[DFT (r2SCAN)] MgPd₄GaAl₂ (R-3m, rhombohedral): lightness in the CIE L*a*b* color space = 79, CIE 1976 a* coordinate = 18, colour coordinate b* = 32, chroma (C*ab) = 36
[DFT (r2SCAN)] TiIr₂Be (Fm-3m, cubic): lightness in the CIE L*a*b* color space = 80, CIE 1976 a* coordinate = -2, colour coordinate b* = 8, chroma (C*ab) = 8
[DFT (r2SCAN)] Ac2IrHg (R-3m): lightness in the CIE L*a*b* color space = 80, CIE 1976 a* coordinate = -1, colour coordinate b* = 7, chroma (C*ab) = 7
[DFT (r2SCAN)] Ag₄AuIn (Cmmm, orthorhombic): lightness in the CIE L*a*b* color space = 91, CIE 1976 a* coordinate = 2, colour coordinate b* = 6, chroma (C*ab) = 7
[DFT (r2SCAN)] NbNi₉Sn₂ (P4/mmm, tetragonal): lightness in the CIE L*a*b* color space = 82, CIE 1976 a* coordinate = 3, colour coordinate b* = 3, chroma (C*ab) = 5
[DFT (r2SCAN)] Cu2ZnAl (Pmm2): lightness in the CIE L*a*b* color space = 78, CIE 1976 a* coordinate = -6, colour coordinate b* = -9, chroma (C*ab) = 11
[DFT (r2SCAN)] Hf₄C₃N (R-3m, rhombohedral): lightness in the CIE L*a*b* color space = 63, CIE 1976 a* coordinate = -4, colour coordinate b* = -7, chroma (C*ab) = 8
[DFT (r2SCAN)] Ti2Nb8Rh (C2/m): lightness in the CIE L*a*b* color space = 82, CIE 1976 a* coordinate = 2, colour coordinate b* = 4, chroma (C*ab) = 4
[DFT (r2SCAN)] Sr2Ni4ZnAs3 (P-4m2): lightness in the CIE L*a*b* color space = 77, CIE 1976 a* coordinate = 2, colour coordinate b* = 14, chroma (C*ab) = 14
[DFT (r2SCAN)] SrAu2GaSn (I-4m2): lightness in the CIE L*a*b* color space = 86, CIE 1976 a* coordinate = -2, colour coordinate b* = 18, chroma (C*ab) = 18
[DFT (r2SCAN)] alpha-MnAs (P6₃/mmc, hexagonal): lightness in the CIE L*a*b* color space = 78, CIE 1976 a* coordinate = 2, colour coordinate b* = 11, chroma (C*ab) = 11
[DFT (r2SCAN)] TiPd₂Au₃ (P2₁/m, monoclinic): lightness in the CIE L*a*b* color space = 83, CIE 1976 a* coordinate = -1, colour coordinate b* = 1, chroma (C*ab) = 2